Simulation summary

According to HSE06 on r2SCAN geometries, an O atom (bonded to 1 In and 2 Ga; 2.61 Å from the defect) at an O vacancy holding one H (charge -1; as H on metal; the missing O was bonded to 1 In, 2 Ga and 1 Zn; nearest metals Zn at 1.6 Å, In at 2.0 Å, Ga at 2.3 Å, In at 3.2 Å and Ga at 3.4 Å) in amorphous InGaZnO4 of low density (5.24 g/cm³) (remark: such values missed their lab check; a learned potential made the glass; it may ionize in a larger cell; metals trap two of the electrons, and in HSE06 such forms are almost never as stable as charge +1; the sign means little, as η is near 1) has a ¹⁷O quadrupole coupling C_Q (eQV_zz/h) of 4.97 MHz.
According to LAK on r2SCAN geometries, an O atom (bonded to 1 Ga and 2 Zn; 3.91 Å from the defect) at interstitial H (charge +1; as a hydroxyl; nearest metals Ga at 2.4 Å, Zn at 2.6 Å, Zn at 2.7 Å, Zn at 2.8 Å and Ga at 3.2 Å) in amorphous InGaZnO_x (In/Ga/Zn molar ratio 1/3/6) (remark: such values missed their lab check; a learned potential made the glass) has a ¹⁷O quadrupole coupling C_Q (eQV_zz/h) of 5.03 MHz.
At the r2SCAN with semicore states level, an O atom (bonded to 1 In and 2 Ga at 1.86 to 2.07 Å) in amorphous In-Ga-Zn oxide (In:Ga:Zn = 2:2:1) (defect-free, quenched sample 4) (remark: such values missed their lab check; a learned potential made the glass) shows a ¹⁷O quadrupole coupling C_Q (eQV_zz/h) of 3.75 MHz.
According to LAK on r2SCAN geometries, an O atom (bonded to 2 In and 2 Zn; 2.79 Å from the defect) at an O vacancy holding two H (charge +2; as one H on metal and a hydroxyl; the missing O was bonded to 2 In and 1 Zn; nearest metals Zn at 1.9 Å, In at 2.0 Å, In at 2.3 Å, In at 3.2 Å and In at 3.4 Å) in amorphous In-Zn oxide (In:Zn = 1:1) (remark: such values missed their lab check; a learned potential made the glass; the sign means little, as η is near 1) has a ¹⁷O quadrupole coupling C_Q (eQV_zz/h) of -2.43 MHz.
According to HSE06 on r2SCAN geometries, an O atom (bonded to 1 In, 2 Ga and 1 Zn at 2.00 to 2.10 Å) in amorphous In-Ga-Zn oxide (In:Ga:Zn = 1:2:1) (defect-free, quenched sample 1) (remark: such values missed their lab check; a learned potential made the glass; the sign means little, as η is near 1) has a ¹⁷O quadrupole coupling C_Q (eQV_zz/h) of -2.63 MHz.
According to LAK on r2SCAN geometries, an O atom (bonded to 4 In; 3.54 Å from the defect) at interstitial H (charge -1; as a hydroxyl; nearest metals In at 2.7 Å, In at 2.8 Å, In at 2.9 Å, In at 3.0 Å and In at 3.1 Å) in amorphous In2O3 (a-In2O3) (remark: such values missed their lab check; a learned potential made the glass; it may ionize in a larger cell; metals trap two of the electrons, and in HSE06 such forms are almost never as stable as charge +1) has a ¹⁷O quadrupole coupling C_Q (eQV_zz/h) of 2.62 MHz.
At the HSE06 on r2SCAN geometries level, an O atom (bonded to 3 In and 1 Zn; 2.50 Å from the defect) at an O vacancy holding two H (charge 0; as two H on metals; the missing O was bonded to 1 In and 3 Zn; nearest metals Zn at 1.9 Å, Zn at 1.9 Å, In at 2.1 Å, Zn at 2.2 Å and In at 3.6 Å) in amorphous InGaZnO_x (In/Ga/Zn molar ratio 5/1/6) (remark: such values missed their lab check; a learned potential made the glass) shows a ¹⁷O quadrupole coupling C_Q (eQV_zz/h) of -2.62 MHz.
According to r²SCAN, an O atom (bonded to 2 In, 1 Ga and 1 Zn; 3.39 Å from the defect) at interstitial H (charge +1; as a hydroxyl; nearest metals Zn at 2.5 Å, In at 2.5 Å, In at 2.6 Å, Ga at 2.7 Å and In at 3.1 Å) in amorphous InGaZnO_x (In/Ga/Zn molar ratio 2/1/1) (remark: such values missed their lab check; a learned potential made the glass) has a ¹⁷O quadrupole coupling C_Q (eQV_zz/h) of 3.21 MHz and an asymmetry parameter of the nuclear quadrupole interaction of 0.38.